| Compound | Symmetry | Functional | Result |
|---|---|---|---|
| D022 Pd3Nb | - | GGA-PBEsol | elastic Debye temperature 391.3 K |
| T2-Al2MgC2 | No. 164 | GGA-PBEsol | lowest optical phonon at the zone centre (negative if imaginary) 220.7 cm⁻¹; mean lattice thermal conductivity at 300 K 18.00 W/(m K); lattice thermal conductivity across the c axis at 300 K 19.99 W/(m K); lattice thermal conductivity along the c axis at 300 K 14.01 W/(m K); mean lattice thermal conductivity at 300 K with a single isotope of each element 18.47 W/(m K) |